Crystal	Space group	Functional	Modulus of rigidity [GPa]	E-modulus [GPa]
CoFeSb	I4/m, tetragonal	r²SCAN	23	63